Task: estimate the DFT (r2SCAN) result for Ca4AsTe2Cl (I4/mmm) (remark: without LO-TO splitting).
Answer: highest zone-center phonon 214 cm⁻¹

Task: estimate the rVV10 result for ZrTe2 (R-3m, #166) (uniaxial strain ∥ [11-20]: +1.2%) (remark: without LO-TO splitting).
Answer: highest zone-center phonon 198 cm⁻¹

Q: What does DFT (r2SCAN) give for CsRbLiRhBr6 (P3m1, #156) ((11-20) biaxial strain, ε = -1.5%) (remark: without LO-TO splitting)?
A: The highest zone-center phonon is 297 cm⁻¹.

Task: estimate the DFT (PBEsol) result for RhPtIrAl3 (P4mm, #99) (remark: without LO-TO splitting).
Answer: highest zone-center phonon 396 cm⁻¹

Q: What does PBE0 give for CsCl-type KH (Pm-3m) (+2.4% biaxial strain in the (001) plane) (remark: without LO-TO splitting)?
A: The highest zone-center phonon is 352 cm⁻¹.

Q: What does DFT (r2SCAN) give for In3Al2As5 (I-4m2, #119) (remark: without LO-TO splitting)?
A: The highest zone-center phonon is 363 cm⁻¹.

Q: What does rVV10 give for Ba2AsPS6 (R3, #146) (remark: without LO-TO splitting)?
A: The highest zone-center phonon is 576 cm⁻¹.

Q: What does MACE-MPA-0 (machine-learned potential) give for CuCNO (P63mc, #186) (remark: without LO-TO splitting)?
A: The highest zone-center phonon is 2342 cm⁻¹.

Q: What does DFT (r2SCAN) give for InGa4As2Sb3 (Imm2, #44) (remark: without LO-TO splitting)?
A: The highest zone-center phonon is 250 cm⁻¹.

Task: estimate the DFT (r2SCAN) result for Na2TlAsSe4 (I-42m, #121) (remark: without LO-TO splitting).
Answer: highest zone-center phonon 286 cm⁻¹

Q: What does DFT (r2SCAN) give for Y4InZn (P4/mmm) (remark: without LO-TO splitting)?
A: The highest zone-center phonon is 143 cm⁻¹.

Q: What does DFT (PBEsol) give for SrZn2PbTeSe3 (Pm, #6) (remark: without LO-TO splitting)?
A: The highest zone-center phonon is 231 cm⁻¹.

Task: estimate the DFT (r2SCAN) result for Cs4Na2Li2TeSe3 (Fmm2, #42) (under 3 GPa) (remark: without LO-TO splitting).
Answer: highest zone-center phonon 322 cm⁻¹

Q: What does DFT (PBEsol) give for bismite (Bi2O3) (remark: without LO-TO splitting)?
A: The highest zone-center phonon is 518 cm⁻¹.

Task: estimate the vdW-DF3-opt2 result for In2Al3P5 (I-4m2) (remark: without LO-TO splitting).
Answer: highest zone-center phonon 439 cm⁻¹

Q: What does DFT (r2SCAN) give for K3Sc3Se2STe3 (Cm, #8) (remark: without LO-TO splitting)?
A: The highest zone-center phonon is 273 cm⁻¹.

Q: What does EAM (force field) give for AuCu I (uniaxial strain ∥ [100]: +2%) (remark: without LO-TO splitting)?
A: The highest zone-center phonon is 213 cm⁻¹.

Task: estimate the DFT (PBEsol) result for Cu2InAlSe4 (I-42m) (remark: without LO-TO splitting).
Answer: highest zone-center phonon 365 cm⁻¹

Task: estimate the PET-OMAD-S (machine-learned potential) result for CsSrAlI6 (P312, #149) (remark: without LO-TO splitting).
Answer: highest zone-center phonon 246 cm⁻¹

Task: estimate the hybrid DFT (HSE06) result for CdHgBe4S6 (P3m1, #156) (remark: without LO-TO splitting).
Answer: highest zone-center phonon 657 cm⁻¹

Q: What does DFT (PBEsol) give for B19 NbPt ([001] axis strained by +1.6%, remaining dimensions unchanged) (remark: without LO-TO splitting)?
A: The highest zone-center phonon is 206 cm⁻¹.

Task: estimate the PET-OMAD-S (machine-learned potential) result for alpha-SnS (Pnma) (at 1.5 GPa) (remark: without LO-TO splitting).
Answer: highest zone-center phonon 281 cm⁻¹

Q: What does DFT (PBEsol) give for BaTiNb2O8 (C2/m) (remark: without LO-TO splitting)?
A: The highest zone-center phonon is 906 cm⁻¹.

Q: What does PET-MAD-S 1.6 (machine-learned potential) give for TaNbSb2 (Pmm2, #25) (remark: without LO-TO splitting)?
A: The highest zone-center phonon is 240 cm⁻¹.